DFT results

crystal; system; method; remark; result
In-Ga-O in the amorphous phase (In:Ga at. ratio 1:2); In atom (bonded to 5 O at 2.01 to 2.26 Å), quenched, defect-free, sample ID 2; LAK on r²SCAN geometries; "such values missed their lab check, which had only other elements; a learned potential made the glass"; quadrupole coupling C_Q of ¹¹⁵In -406 MHz
amorphous In-Ga-Zn-O (In:Ga:Zn = 5:1:3); In atom (bonded to 6 O at 2.13 to 2.27 Å) (the lower in coupling of 2 such), quenched, defect-free, sample ID 2; r²SCAN; "such values missed their lab check, which had only other elements; a learned potential made the glass"; "quadrupole coupling C_Q of ¹¹⁵In -154 MHz; field-gradient asymmetry η 0.79"
amorphous In-Ga-Zn-O (In:Ga:Zn = 10:1:1); "In atom (bonded to 4 O; 3.05 Å from the defect) at an O vacancy holding one H (charge -1; as H on metal; the missing O was bonded to 3 In; nearest metals In at 2.1 Å, In at 2.1 Å, In at 3.1 Å, In at 3.6 Å and Ga at 3.7 Å)"; HSE06 on r²SCAN geometries; "such values missed their lab check, which had only other elements; a learned potential made the glass; it may ionize in a larger cell; metals trap two of the electrons, and in HSE06 such forms are almost never as stable as charge +1; includes a lasting rearrangement of the glass"; quadrupole coupling C_Q of ¹¹⁵In 279 MHz
amorphous In-Ga-Zn-O (In:Ga:Zn = 4:1:1); "In atom (neighbours O at 2.06, 2.12, 2.15, 2.17 and 2.23 Å; nearest metal In at 3.16 Å; 3.5 Å from the defect) at interstitial H (charge +1; as a hydroxyl; nearest metals In at 2.6 Å, In at 2.6 Å, In at 2.7 Å, In at 3.2 Å and In at 3.5 Å)"; LAK on r²SCAN geometries; "such values missed their lab check, which had only other elements; a learned potential made the glass; the structure isn't a minimum in HSE06"; "quadrupole coupling C_Q of ¹¹⁵In 310 MHz; field-gradient asymmetry η 0.39"
low-density a-InGaZnO₄ (ρ = 5.53 g/cm³); "In atom (bonded to 4 O; to 5 O without the defect; 2.42 Å from the defect) at an O vacancy (charge 0; the missing O was bonded to 1 In, 2 Ga and 1 Zn; nearest metals Ga at 1.7 Å, Zn at 1.8 Å, In at 2.4 Å, Ga at 2.5 Å and Ga at 3.4 Å)"; LAK on r²SCAN geometries; "such values missed their lab check, which had only other elements; a learned potential made the glass"; quadrupole coupling C_Q of ¹¹⁵In -168 MHz
In-Zn-O in the amorphous phase (In:Zn at. ratio 1:2); "In atom (bonded to 5 O; 3.33 Å from the defect) at interstitial H (charge -1; as H on metal; nearest metals Zn at 1.7 Å, Zn at 1.7 Å, Zn at 1.8 Å, Zn at 2.8 Å and In at 3.2 Å)"; LAK on r²SCAN geometries; "such values missed their lab check, which had only other elements; a learned potential made the glass; it may ionize in a larger cell; usually not the lowest form at this charge"; quadrupole coupling C_Q of ¹¹⁵In 197 MHz
amorphous In₂O₃ (a-In₂O₃); "In atom (bonded to 4 O; to 5 O without the defect; 2.58 Å from the defect) at an O vacancy (charge 0; the missing O was bonded to 4 In; nearest metals In at 1.8 Å, In at 2.0 Å, In at 2.6 Å, In at 3.0 Å and In at 3.7 Å)"; HSE06 on r²SCAN geometries; "such values missed their lab check, which had only other elements; a learned potential made the glass; it may ionize in a larger cell"; quadrupole coupling C_Q of ¹¹⁵In 302 MHz
amorphous In-Ga-Zn oxide (In:Ga:Zn = 1:3:2); "In atom (bonded to 6 O; 3.51 Å from the defect) at an O vacancy (charge 0; the missing O was bonded to 1 In and 2 Ga; nearest metals Ga at 1.5 Å, Ga at 1.6 Å, In at 2.7 Å, Zn at 3.3 Å and In at 3.5 Å)"; r²SCAN; "such values missed their lab check, which had only other elements; a learned potential made the glass"; "quadrupole coupling C_Q of ¹¹⁵In 94 MHz; field-gradient asymmetry η 0.49"
amorphous In-Ga-Zn-O (In:Ga:Zn = 3:1:1); "In atom (bonded to 5 O; 3.07 Å from the defect) at interstitial H (charge +1; as a hydroxyl; nearest metals In at 2.4 Å, In at 2.5 Å, In at 2.6 Å, Ga at 3.1 Å and In at 3.1 Å)"; r²SCAN; "such values missed their lab check, which had only other elements; a learned potential made the glass"; "quadrupole coupling C_Q of ¹¹⁵In -212 MHz; field-gradient asymmetry η 0.62"
amorphous In-Ga-Zn-O (In:Ga:Zn = 5:1:6); "In atom (bonded to 6 O; to 5 O without the defect; 3.45 Å from the defect) at interstitial H (charge -1; as a hydroxyl; nearest metals Zn at 2.3 Å, Zn at 2.4 Å, In at 2.7 Å, In at 2.7 Å and In at 3.1 Å)"; r²SCAN; "such values missed their lab check, which had only other elements; a learned potential made the glass; metals trap two of the electrons, and in HSE06 such forms are almost never as stable as charge +1; includes a lasting rearrangement of the glass"; "quadrupole coupling C_Q of ¹¹⁵In -331 MHz; field-gradient asymmetry η 0.58"
amorphous In-Ga-Zn-O (In:Ga:Zn = 2:2:1); In atom (bonded to 6 O at 2.07 to 2.38 Å), quenched, defect-free, sample ID 4; r²SCAN; "such values missed their lab check, which had only other elements; a learned potential made the glass"; "quadrupole coupling C_Q of ¹¹⁵In 291 MHz; field-gradient asymmetry η 0.24"
In-Ga-O in the amorphous phase (In:Ga at. ratio 1:1); "In atom (with a share of the trapped electrons; neighbours O at 2.08, 2.14, 2.19 and 2.21 Å; nearest metal In at 2.93 Å; 2.53 Å from the defect) at interstitial H (charge -1; as a hydroxyl; nearest metals Ga at 2.3 Å, In at 2.5 Å, In at 2.7 Å, In at 2.7 Å and In at 2.9 Å)"; HSE06 on r²SCAN geometries; "such values missed their lab check, which had only other elements; a learned potential made the glass; metals trap two of the electrons, and in HSE06 such forms are almost never as stable as charge +1"; "quadrupole coupling C_Q of ¹¹⁵In 262 MHz; field-gradient asymmetry η 0.15"